DFT results

rhombohedral Ba3Mg2Sb2Te2 in R-3m, no. 166 | r²SCAN+rVV10 | crystallographic density Dx 4.79 g/cm^3 | cohesion energy 3.79 eV per atom
monoclinic Eu(PF6)F in Cm, no. 8 | r²SCAN+rVV10 | crystallographic density Dx 4.47 g/cm^3 | energy above the convex hull of competing phases 98 meV per atom | cohesion energy 4.60 eV per atom
orthorhombic AsF3 in Pna2_1, no. 33 | r²SCAN+D4 | crystallographic density Dx 3.53 g/cm^3 | energy above the convex hull of competing phases -103 meV per atom
tetragonal SrCoN in P4_2/mmc, no. 131 | r²SCAN | crystallographic density Dx 5.26 g/cm^3 | cohesion energy 4.35 eV per atom | density of states at the Fermi energy 0.057 per eV per atom
monoclinic MoO2Br2 in Cc, no. 9 | vdW-DF3-opt2 | crystallographic density Dx 4.29 g/cm^3 | energy above the convex hull of competing phases -29 meV per atom
orthorhombic LiIrIn2 in Cmcm, no. 63 | r²SCAN | crystallographic density Dx 8.93 g/cm^3 | energy above the convex hull of competing phases 145 meV per atom | cohesion energy 3.63 eV per atom | density of states at the Fermi energy 0.33 per eV per atom
monoclinic NiRh3AlSi3 in P2_1, no. 4 | r²SCAN | crystallographic density Dx 7.82 g/cm^3 | energy above the convex hull of competing phases 27 meV per atom | cohesion energy 5.63 eV per atom | density of states at the Fermi energy 0.08 per eV per atom
tetragonal BaInHO2 in P4/mmm, no. 123 | r²SCAN | crystallographic density Dx 6.54 g/cm^3 | energy above the convex hull of competing phases 82 meV per atom
cubic Se in Pm-3m, no. 221 | r²SCAN+D3 | crystallographic density Dx 5.99 g/cm^3; vs observed: Se (γ): density = 4.82 g/cm³
monoclinic CaSc3O5 in C2/m, no. 12 | PBE | crystallographic density Dx 3.93 g/cm^3 | energy above the convex hull of competing phases 21 meV per atom | cohesion energy 6.58 eV per atom | density of states at the Fermi energy 0.26 per eV per atom
monoclinic Ta2WCo2B4 in C2/m, no. 12 | PBE | crystallographic density Dx 12.74 g/cm^3 | energy above the convex hull of competing phases 47 meV per atom | cohesion energy 7.21 eV per atom | density of states at the Fermi energy 0.50 per eV per atom
PrRhAs in I41md | r²SCAN | crystallographic density Dx 8.21 g/cm^3 | energy above the convex hull of competing phases 11 meV per atom | density of states at the Fermi energy 0.50 per eV per atom
CaVO3 in Pnma | r²SCAN | crystallographic density Dx 3.35 g/cm^3 | energy above the convex hull of competing phases -17 meV per atom | cohesion energy 6.07 eV per atom; vs observed: CaVO3 (perovskite type, Pnma): density = 4.291 g/cm³ (X-ray cell volume)
K2CaC4 in P42/nnm | r²SCAN | crystallographic density Dx 1.46 g/cm^3 | cohesion energy 4.77 eV per atom
cubic ArCaSiF6 in F-43m, no. 216 | PBE | crystallographic density Dx 2.71 g/cm^3 | energy above the convex hull of competing phases 102 meV per atom | cohesion energy 4.49 eV per atom
orthorhombic TaOF3 in Cmcm, no. 63 | r²SCAN+rVV10 | crystallographic density Dx 6.60 g/cm^3 | energy above the convex hull of competing phases -46 meV per atom | cohesion energy 6.21 eV per atom